DFT results

InB2P2As [P3m1], (11-20) surface, 5.2 Å film
functional: r²SCAN
surface energy σ: 0.6 J/m2

Ba2Cu2Cd2S5 [C2/m], (100) surface, 13.2 Å film
functional: r2SCAN+SOC
VBM depth below vacuum: 3.7 eV

SnGeTe2 [Cm], (010) surface, 10.7 Å film
functional: r²SCAN
VBM depth below vacuum: 4.8 eV

K6O2Se [P-31m]
functional: DFT-LDA
remark: doubtful: it includes the strain energy of another functional's geometry
formation energy per atom: -1.3 eV per atom

Rb2PdO2(010) surface [Immm], slab thickness = 9.2 Å
functional: HSE
CBM depth below vacuum: 2.4 eV

La5As4Bi [I4/mmm], neutral lanthanum-site vacancy (next to 5 As and 1 Bi), 30-atom cell, chemical potentials of the pure elements
functional: DFT-LDA
remark: doubtful: it includes the strain energy of another functional's geometry
E_f: 6.0 eV

Ti3Pt4Si4 [C2/m]
functional: HSE
D(E) averaged from about 0.4 eV below to about 0.4 eV above E_F: 0.280 states/eV per atom

Ca2PtAu [Fm-3m]
functional: GGA-PBEsol
D(E) averaged from about 0.4 eV below to about 0.4 eV above E_F: 0.451 states/eV per atom